Computed values

r2SCAN+rVV10 gives Ba<sub>6</sub>WO<sub>6</sub>F<sub>6</sub> (space group R-3, #148) a mass per unit volume of 5.70 g/cc, a decomposition energy ΔE<sub>d</sub> (compound minus competing phases) of 96 meV atom⁻¹ and an atomization energy per atom of 5.81 eV per atom.

r2SCAN meta-GGA gives TiB<sub>4</sub> (space group R-3m, #166) a mass per unit volume of 3.62 g/cc, a decomposition energy ΔE<sub>d</sub> (compound minus competing phases) of 408 meV atom⁻¹, an atomization energy per atom of 6.15 eV per atom and a density of states at the Fermi level of 0.33 per eV per atom.

r2SCAN+rVV10 gives KBa6TiRu4O18 (space group P-3m1) a mass per unit volume of 6.11 g/cc, a decomposition energy ΔE<sub>d</sub> (compound minus competing phases) of 6 meV atom⁻¹, an atomization energy per atom of 5.60 eV per atom and a density of states at the Fermi level of 0.12 per eV per atom.

r2SCAN+rVV10 predicts that Ru4TeSe7 (space group Pm) has a mass per unit volume of 7.98 g/cc, a decomposition energy ΔE<sub>d</sub> (compound minus competing phases) of 39 meV atom⁻¹ and an atomization energy per atom of 4.51 eV per atom.